Simulation summary

Calculations on NaBeAs [P63/mmc] with GGA-PBEsol yield a direction-averaged optical dielectric constant of 8.323 and a directionally averaged long-wavelength refractive index of 2.885.
With GGA-PBEsol, we obtain for ScNb$_{2}$B$_{4}$ [Immm] a Debye temperature from elastic constants of 884.9 K.
Calculations on ZrHf$_{2}$S$_{2}$Se$_{4}$ [P-3m1] with optB88-vdW yield a lowest zone-centre optic mode frequency (negative when imaginary) of 23.23 1/cm.
Calculations on ordered Ge$_{0.1}$Sn$_{0.9}$ [R3m] (ε$_{biax}$ = -1.5% in the (0001) plane) with SCAN yield a D(E) averaged from about 0.2 eV below to about 0.2 eV above E$_{F}$ of 0.079 states/eV per atom.
With r²SCAN, we obtain for Sr3CaHg2Ge2 [P-4m2] a ρ of 6.173 g/cc, a mean distance to the closest neighbouring atom of 3.309 Å, a lattice parameter a of 5.467 Å, a unit cell dimension c of 7.645 Å, a mean Sr–neighbor distance (8 nearest neighbors) of 3.354 Å and a mean Ca–neighbor distance (8 nearest neighbors) of 3.284 Å.
With r²SCAN, we obtain for Y$_{3}$PdIn$_{2}$Al$_{3}$ [P-62m] a formation energy of -0.74 eV/atom.
Calculations on NaZr2BiTe2 [R-3m] (at 1.5 GPa) with PET-OMAD-S (machine-learned potential) (remark: doubtful: it relaxed to a cell whose proportions differ from the given one's by over 8%; without LO-TO splitting) yield a highest-frequency Γ mode without LO–TO splitting of 220 1/cm.
Calculations on ordered Si$_{0.5}$Ge$_{0.5}$O$_{2}$ [I4$_{1}$/a] with LDA (remark: doubtful: it relaxed to a cell whose proportions differ from the given one's by over 8%) yield a formation energy of -2.35 eV/atom.
With r²SCAN, we obtain for CaMgC$_{2}$N$_{4}$ [P2/m] a direction-averaged lattice contribution to the thermal conductivity at 300 K of 10.38 W m-1 K-1 and a κ$_{l}$,avg (300 K, no isotope scattering) of 10.48 W m-1 K-1.
Calculations on T′-La2CuO4 [I4/mmm] (+2% biaxial strain in the (110) plane) with LDA yield a D(E) averaged from about 0.2 eV below to about 0.2 eV above E$_{F}$ of 0.151 states/eV per atom, an energy difference ΔE with respect to the unstrained lattice of 10.03 meV per atom and an average in-plane stress (σ$_{xx}$ + σ$_{yy}$)/2 (tensile > 0) of 5.669 GPa.
With LDA, we obtain for Ti₃CuB₄ [#47] (remark: doubtful: it includes the strain energy of another functional's geometry) a formation energy of -0.86 eV/atom.
Calculations on Al$_{3}$PAs$_{2}$ [I-4m2] (ε$_{biax}$ = -2% in the (001) plane) with r²SCAN yield a cell volume per atom of 21.6 Å3/atom.